Simulation summary

r2SCAN+rVV10 gives tetragonal-phase (P4mm) PbTiO₃(001) with RuO₂-terminated SrRuO₃(001) top and bottom contacts shorted together (17 cation planes thick, ending in PbO, cubic perovskite SrRuO3 strained to fit the film, abrupt single-domain model, with Sr in place of all the outermost cations at its top interface, polarized away from the top interface, planes counted from the interface that the polarization points away from) (remark: not checked against measurements) a polar cation–anion off-centring along the film normal in cation layer 13 of 0.23 Å, a polar cation–anion off-centring along the film normal in cation layer 14 of 0.20 Å, a polar cation–anion off-centring along the film normal in cation layer 15 of 0.23 Å, a polar cation–anion off-centring along the film normal in cation layer 16 of 0.19 Å and a polar cation–anion off-centring along the film normal in cation layer 17 of 0.24 Å.
r2SCAN+rVV10 predicts that a shorted PbTiO₃-based FeCAP (P4mm phase, (001) orientation) with Pt(001) electrodes (25 cation planes thick, ending in TiO2, fcc Pt strained to fit the film, abrupt single-domain model, planes counted from the interface that the polarization points away from) (remark: not checked against measurements) has a polar cation–anion off-centring along the film normal in cation layer 13 of 0.33 Å, a polar cation–anion off-centring along the film normal in cation layer 14 of 0.45 Å, a polar cation–anion off-centring along the film normal in cation layer 15 of 0.33 Å, a polar cation–anion off-centring along the film normal in cation layer 16 of 0.45 Å, a polar cation–anion off-centring along the film normal in cation layer 17 of 0.33 Å and a polar cation–anion off-centring along the film normal in cation layer 18 of 0.45 Å.
r2SCAN+rVV10 gives a shorted KNbO₃-based FeCAP (P4mm phase, (001) orientation) with Rh(001) electrodes (17 cation planes thick, ending in KO, fcc Rh strained to fit the film, abrupt single-domain model, planes counted from the interface that the polarization points away from) (remark: not checked against measurements) a polar cation–anion off-centring along the film normal in cation layer 13 of 0.08 Å, a polar cation–anion off-centring along the film normal in cation layer 14 of 0.13 Å, a polar cation–anion off-centring along the film normal in cation layer 15 of 0.06 Å, a polar cation–anion off-centring along the film normal in cation layer 16 of 0.16 Å and a polar cation–anion off-centring along the film normal in cation layer 17 of -0.22 Å.
r2SCAN+rVV10 gives a short-circuited capacitor of tetragonal P4mm BaTiO₃(001) with TiC(001) electrodes (17 cation planes thick, ending in BaO, rock-salt TiC strained to fit the film, abrupt single-domain model, planes counted from the interface that the polarization points away from) (remark: not checked against measurements; the electrode is strained by up to 8.2%) a polar cation–anion off-centring along the film normal in cation layer 13 of 0.13 Å, a polar cation–anion off-centring along the film normal in cation layer 14 of 0.15 Å, a polar cation–anion off-centring along the film normal in cation layer 15 of 0.14 Å, a polar cation–anion off-centring along the film normal in cation layer 16 of 0.14 Å and a polar cation–anion off-centring along the film normal in cation layer 17 of 0.13 Å.
r2SCAN+rVV10 predicts that a shorted KNbO₃-based FeCAP (P4mm phase, (001) orientation) with Pt(001) electrodes (17 cation planes thick, ending in KO, fcc Pt strained to fit the film, abrupt single-domain model, planes counted from the interface that the polarization points away from) (remark: not checked against measurements) has a polar cation–anion off-centring along the film normal in cation layer 13 of 0.06 Å, a polar cation–anion off-centring along the film normal in cation layer 14 of 0.11 Å, a polar cation–anion off-centring along the film normal in cation layer 15 of 0.05 Å, a polar cation–anion off-centring along the film normal in cation layer 16 of 0.13 Å and a polar cation–anion off-centring along the film normal in cation layer 17 of -0.19 Å.
r2SCAN+rVV10 gives a shorted PbTiO₃-based FeCAP (P4mm phase, (001) orientation) with Ag(001) electrodes (17 cation planes thick, ending in TiO2, fcc Ag strained to fit the film, abrupt single-domain model, planes counted from the interface that the polarization points away from) (remark: not checked against measurements; the electrode is strained by up to 5.0%) a polar cation–anion off-centring along the film normal in cation layer 13 of 0.20 Å, a polar cation–anion off-centring along the film normal in cation layer 14 of 0.25 Å, a polar cation–anion off-centring along the film normal in cation layer 15 of 0.12 Å, a polar cation–anion off-centring along the film normal in cation layer 16 of 0.22 Å and a polar cation–anion off-centring along the film normal in cation layer 17 of -0.02 Å.
r2SCAN+rVV10 gives a PbTiO₃(001) thin-film capacitor (polar tetragonal P4mm phase) with Ru-terminated RuAl(001) electrodes at zero bias (short circuit) (17 cation planes with PbO outermost, RuAl (structure type CsCl) strained to the film's in-plane cell, sharp-interface monodomain model, planes indexed across the film from the tail to the head of P) (remark: not checked against measurements; the electrode is strained by up to 8.0%) a polar cation–anion off-centring along the film normal in cation layer 13 of 0.50 Å, a polar cation–anion off-centring along the film normal in cation layer 14 of 0.36 Å, a polar cation–anion off-centring along the film normal in cation layer 15 of 0.50 Å, a polar cation–anion off-centring along the film normal in cation layer 16 of 0.37 Å and a polar cation–anion off-centring along the film normal in cation layer 17 of 0.47 Å.
r2SCAN+rVV10 gives a shorted BaTiO₃-based FeCAP (P4mm phase, (001) orientation) with Pt(001) electrodes (25 cation planes thick, ending in TiO2, fcc Pt strained to fit the film, abrupt single-domain model, planes counted from the interface that the polarization points away from) (remark: not checked against measurements) a polar cation–anion off-centring along the film normal in cation layer 13 of 0.12 Å, a polar cation–anion off-centring along the film normal in cation layer 14 of 0.10 Å, a polar cation–anion off-centring along the film normal in cation layer 15 of 0.12 Å, a polar cation–anion off-centring along the film normal in cation layer 16 of 0.10 Å, a polar cation–anion off-centring along the film normal in cation layer 17 of 0.12 Å and a polar cation–anion off-centring along the film normal in cation layer 18 of 0.10 Å.